Computed values

Within r2SCAN+rVV10, NH3BH3 (ammonia borane) (Cmc21, No. 36) is found to have a gravimetric heat capacity at constant volume (298 K) of 2.21 J/g·K.
FeNiS4 (P21/c, No. 14) was studied in r2SCAN, where its u_rms(Ni) along a at 298 K equals 0.071 Å, its b-axis RMS displacement of Ni at 298 K equals 0.068 Å, its square root of the c-axis mean-square displacement (MSD) of Ni at 298 K equals 0.068 Å, its u_rms(Fe) along a at 298 K equals 0.056 Å, its b-axis RMS displacement of Fe at 298 K equals 0.055 Å and its square root of the c-axis mean-square displacement (MSD) of Fe at 298 K equals 0.055 Å.
Within r2SCAN, ordered Sn0.75Ge0.25 (P-4m2, No. 115) (temperature: 300 K) (remark: metallic, and in good metals electrons carry most of the heat; the lattice part leaves out scattering by electrons, so may be too high) is found to have an electronic thermal conductivity at 300 K from the Wiedemann–Franz law (PBEsol+SOC) of 32 W m⁻¹ K⁻¹, a lattice thermal conductivity along the a axis of 19 W m⁻¹ K⁻¹, a κph ∥ b of 19 W m⁻¹ K⁻¹ and a κ_lat (c axis) of 17 W m⁻¹ K⁻¹.
Holes in ordered Mg0.5Zn0.5Se (Pmn21, No. 31) was studied in HSE06 + SOC, where its thermopower at 300 K for a doping level of 1e+18 cm⁻³ equals 531 μV K⁻¹, its thermopower at 300 K for a doping level of 1e+19 cm⁻³ equals 337 μV K⁻¹, its thermopower at 300 K for a doping level of 1e+20 cm⁻³ equals 166 μV K⁻¹ and its thermopower at 300 K for a doping level of 1e+21 cm⁻³ equals 48 μV K⁻¹.